HSEsol+SOC predicts that the (100) surface of MoPt2 (Immm) (6.9 Å film) (remark: doubtful: it includes the strain energy of another functional's geometry) has a specific surface energy of 3.0 J/m^2.
hybrid DFT (HSE06) predicts that the (11-20) facet of ordered Ba0.5Sr0.5ZnSn (P-3m1, No. 164) (slab thickness = 9.2 Å) (remark: doubtful: it includes the strain energy of another functional's geometry) has a specific surface energy of 0.8 J/m^2.